{"compound": "reaction RuO(PhEt)* → RuO* + PhEt* on Ru(0001)", "system": "PhEt: ethylbenzene", "method": "harmonic transition-state theory on rev-vdW-DF2", "remark": "this method missed its lab check on barriers; DFT didn't follow the whole path; an earlier saddle may be higher", "log10 of the rate constant of the forward reaction in s⁻¹ at 200 °C": 6.6, "log10 of the rate constant of the forward reaction in s⁻¹ at 300 °C": 7.7, "log10 of the rate constant of the forward reaction in s⁻¹ at 400 °C": 8.4, "common logarithm of the rate constant of the back reaction in s⁻¹ per site, at 300 °C and unit coverages": 2.2}
{"compound": "w-CdS with a 180° domain wall on (10-10)", "system": "zigzag IDB*", "method": "r2SCAN+rVV10", "remark": "not checked against measurements", "domain wall energy per unit area [mJ/m²]": 118.4, "areal energy barrier for rigid domain-wall motion by one step [mJ/m²]": 176.4, "electric field at which the barrier to whole-wall motion vanishes at 0 K [MV/cm]": 19, "ΔP (across the wall) [μC/cm²]": 105.7}
{"compound": "bond-breaking step that turns adsorbed CH3CH(CH2)NCH into adsorbed CH3CH(CH)NCH plus hydrogen adatom on Al/Co-terminated CoAl(110)", "method": "rev-vdW-DF2", "C-H bond length in the transition state (breaking bond) [Å]": 1.75, "ν_imag of the transition state (magnitude, slab frozen) [cm^-1]": 717, "q_Bader(ads) at the TS [e]": -1.74, "zero-point energy contribution to the forward activation barrier [eV]": -0.15}
{"compound": "amorphous Ga2O3", "system": "Ga atom (bonded to 4 O; 3.32 Å from the defect) at interstitial H (charge -1; as H on metal; nearest metals Ga at 1.5 Å, Ga at 3.0 Å, Ga at 3.1 Å, Ga at 3.1 Å and Ga at 3.2 Å)", "method": "HSE06 on r2SCAN geometries", "remark": "such values missed their lab check; a learned potential made the glass; usually not the lowest form at this charge", "C_Q (e²qQ/h) of ⁷¹Ga [MHz]": -14.3}
{"compound": "adsorbate-free Si0.75Ge0.25(001)-(2×1) with its in-plane lattice constrained to that of Si (−1.0%)", "system": "reaction BH3(g) → BH2* + H* (dissociative adsorption) at the two atoms of one dimer (bare Ge and bare Ge), 2.36 nm² slab cell", "method": "r2SCAN+rVV10", "remark": "one random arrangement of the alloy", "ZPE contribution to the surface reaction barrier E_a, referenced to the adsorbed reactant [eV]": -0.05, "zero-point energy correction to the transition-state energy relative to the separated reactants [eV]": 0.04, "ΔE_ZPE of adsorption, prior to reaction [eV]": 0.09, "zero-point energy correction to the reaction energy from the separated reactants to the product [eV]": 0.06}
{"compound": "amorphous oxide of Ga and Zn in the atomic ratio 2:1", "system": "O vacancy holding one H (charge 0; as H on metal; the missing O was bonded to 2 Ga and 1 Zn; nearest metals Ga at 1.9 Å, Ga at 2.0 Å, Zn at 2.1 Å, Ga at 2.6 Å and Zn at 3.1 Å)", "method": "HSE06 on r2SCAN geometries", "remark": "not checked against measurements; a learned potential made the glass; this form is never the stable one in HSE06", "rms EPR linewidth ΔB_rms (whole pattern, In, Ga and H hyperfine structure) [mT]": 90.9, "standard deviation of the complete electron paramagnetic resonance line shape from hyperfine coupling to all indium, gallium and hydrogen nuclei but the single largest contributor [mT]": 5.0, "spin delocalization (participation ratio, fraction of the ~170-atom cell)": 0.031}
{"compound": "first transition state in the aqueous cleavage of the Si-Si bond of Si(SiH3)2(OH)-SiH3 (a cluster model of silicon) by HO2⁻ (keeping its O-O bond)", "system": "3 further explicit waters, etchant at 1 mol/L, associative path; at this point: Si-O forms", "method": "ωB97M-V/SMD//B3LYP-D4", "Si-Si Wiberg bond order (bond to the leaving group)": 0.93, "charge of the central Si in Knizia's intrinsic atomic orbital scheme [e]": 0.59, "partial charge on the leaving silicon from intrinsic atomic orbital analysis [e]": 0.33, "Wiberg bond index (WBI) for the incipient Si–O bond": 0.19}
{"compound": "reaction 9 RhSi(s) + Si3H8(g) → 3 Rh3Si4(s) + 4 H2(g)", "method": "RPBE//rev-vdW-DF2", "remark": "not checked against measurements", "ΔE_elec of reaction [eV]": -0.39, "Gibbs reaction energy at 200 °C, all gases at 1 bar each [eV]": -1.83, "Gibbs reaction energy at 300 °C, all gases at 1 bar each [eV]": -2.09, "Gibbs reaction energy at 400 °C, all gases at 1 bar each [eV]": -2.36}
{"compound": "gaseous SnBrI", "system": "name: bromoiodotin", "method": "ωB97X-D3(BJ)", "r(Sn-Br) [Å]": 2.493, "r(Sn-I) [Å]": 2.668, "Br–Sn–I angle [degrees]": 98}
{"compound": "gas-phase reaction SO2Cl2 → SOCl2 + O", "method": "PBE0-D3(BJ)", "S-O bond length to the leaving ligand in the reactant [Å]": 1.416, "total Wiberg-Mayer bond order to the dissociating ligand": 1.25, "compliance-based force constant of the bond that breaks [N/m]": 1140, "Σq_Bader over the atoms of the leaving ligand, reactant state [e]": -1.28, "vertical electronic dissociation energy (unrelaxed fragments) [kJ/mol]": 406}
{"compound": "clean Cu(111)", "system": "ordered monolayer of the amine C8H19N (R-NH2 → RNH2*, R = octyl), 5.21 molecules per square nanometre, with 2 in the computational cell", "method": "r2SCAN+rVV10 on rev-vdW-DF2 geometries", "remark": "not checked against measurements; not every molecule is bonded to the surface", "per-molecule reaction energy ΔE_r (from the uncoated surface and gaseous reactant, ΔE_r < 0 favorable) [eV]": -1.26}
{"compound": "amorphous 2:1:1 indium-gallium-zinc oxide", "system": "O atom (bonded to 1 In, 1 Ga and 1 Zn at 1.84 to 2.14 Å), pristine structure from quench run 3", "method": "HSE06 on r2SCAN geometries", "remark": "such values missed their lab check; a learned potential made the glass", "nuclear quadrupole coupling constant C_Q of ¹⁷O [MHz]": -3.61}
{"compound": "Ag 6-mer on monolayer hexagonal BN", "system": "no reaction with the surface", "method": "rev-vdW-DF2", "remark": "the same calculation in r2SCAN+rVV10 missed its lab check", "energy of the heaped or upright form less the flat-lying form [eV]": 0.19}
{"compound": "wurtzite-type Al0.67Sc0.33N with yttrium substituted on 8.33% of the cation sites", "system": "(0001) thin film under +2% biaxial strain, one quasirandom Al28Sc16Y4N48 supercell", "method": "PBEsol", "remark": "not checked against measurements", "ε_⊥(0) relative to c at fixed strain": 10.93, "static relative permittivity ε_r along c at constant strain": 17.81}
{"compound": "amorphous SiO2 with 4.1 OH per nm²", "system": "bis(cyclopentadienyl)ruthenium adsorbed on a full inhibitor layer of acetic acid (bound by AcOH + OH* → C2H3O2* + H2O; 3.4 per nm²), 1.45 nm² cell", "method": "transition-state theory on HSE06-D3(BJ)//r2SCAN+rVV10", "remark": "not checked against measurements; one patch of a glass that a learned potential made; the slab has a lower form; with estimated vibrations", "activation energy for molecular desorption from the Arrhenius equation at 250 °C [eV]": 0.58, "log10 of the first-order rate constant for molecular desorption in s⁻¹ at 150 °C": 9.3, "log10 of the first-order rate constant for molecular desorption in s⁻¹ at 250 °C": 10.7, "log10 of the first-order rate constant for molecular desorption in s⁻¹ at 350 °C": 11.6}
{"compound": "gaseous NbF5(PMe3)", "method": "PBE0-D3(BJ)", "molecular dipole [D]": 6.03, "E_HOMO [eV]": -8.07, "calculated frontier orbital energy gap [eV]": 5.78, "E_ZPVE [kJ/mol]": 329.6, "S° at T = 298 K [J/(mol K)]": 518, "harmonic frequency of the strongest IR band [cm^-1]": 663}
{"compound": "polar Pca2₁ phase of HfO2 with 12.5 cat.% Sc and 12.5 cat.% Nb", "system": "zero stress, one Hf24Sc4Nb4O64 special quasirandom structure (SQS)", "method": "r²SCAN", "mean static dielectric constant at fixed strain": 24.1, "static dielectric constant along the long a axis at fixed strain": 21.2, "static dielectric tensor component ε_22 at constant strain": 26.1, "static dielectric constant parallel to the polarization axis c at constant strain": 24.9}
{"compound": "zinc-blende AlAs", "space_group": "F-43m", "system": "Si on Al's site, charge +1, no free-carrier scattering, 1e20 defects/cm³", "method": "PBEsol (partly with r2SCAN force constants) + T-matrix and Boltzmann transport", "remark": "the same calculation in r2SCAN missed its lab check on dopants that give free carriers; the defect's scattering is probably a little low", "lattice thermal conductivity at room temperature with a boundary scattering length of 20 nm [W/m·K]": 7.26, "lattice thermal conductivity at room temperature with a boundary scattering length of 100 nm [W/m·K]": 17.5, "lattice thermal conductivity at room temperature with a boundary scattering length of 1000 nm [W/m·K]": 37.5}
{"compound": "amorphous 2:1:3 indium-gallium-zinc oxide", "system": "O atom (bonded to 1 In, 1 Ga and 2 Zn; to 1 In, 1 Ga and 1 Zn without the defect; 3.40 Å from the defect) at an O vacancy (charge 0; the missing O was bonded to 2 In, 1 Ga and 1 Zn; nearest metals Ga at 1.7 Å, In at 2.1 Å, In at 2.4 Å, Zn at 2.7 Å and Zn at 2.9 Å)", "method": "LAK on r2SCAN geometries", "remark": "such values missed their lab check; a learned potential made the glass; it may ionize in a larger cell", "nuclear quadrupole coupling constant C_Q of ¹⁷O [MHz]": 2.90}
{"compound": "adsorbed NH2N on Mo(321)", "method": "RPBE//rev-vdW-DF2", "remark": "the same calculation in rev-vdW-DF2 missed its lab check", "formation energy with NH3(g) and H2(g) as reference states [eV]": 0.62}
{"compound": "gas-phase reaction P(NMe2) → P + NMe2", "method": "a collision-limit estimate on CCSD(T)//PBE0-D3(BJ)", "remark": "not checked against measurements", "log₁₀ of the upper-bound high-pressure-limit rate coefficient in s⁻¹ at 200 °C": -12.8, "log₁₀ of the upper-bound high-pressure-limit rate coefficient in s⁻¹ at 300 °C": -7.5, "log₁₀ of the upper-bound high-pressure-limit rate coefficient in s⁻¹ at 400 °C": -3.9}
{"compound": "ordered Hf0.5Zr0.5O2", "space_group": "P2_1", "system": "lanthanum on the zirconium site, atomically ordered alloy", "method": "HSE06", "remark": "not checked against measurements", "lowest stable charge state q [e]": -1}
{"compound": "silicon dangling bond with two Si neighbors and one O neighbor, near the interface between Si(001) and HfO2", "system": "0.6 Å into the Si from interface 2, the lower (001) face of Si against HfO2, total charge 0, reaction: Si-H + H′2 → Si-H′ + HH′", "method": "r2SCAN+rVV10", "remark": "one path at one site in one model; the reactants have a lower arrangement; the same calculation in HSE06 missed its lab check", "initial state (IS) energy with the noninteracting neutral passivated defect and H2 gas molecule as the reference [eV]": 0.39}
{"compound": "cleavage of the Si–N bond of the silicon nitride cluster model SiF3-NHSiH3 by HCl in aqueous solution", "system": "3 more waters included explicitly, 1 mol dm⁻³ etchant with its components already associated, proceeds associatively", "method": "r2SCAN-D4/SMD//B3LYP-D4", "remark": "this method missed its lab check; the change with temperature is unreliable; ωB97M-V's Si-N barriers are far below those from measured etch rates", "per-bond log10 TST rate (rate in s⁻¹) for 1 M preassociated etchant at T = 80 °C": 3.5}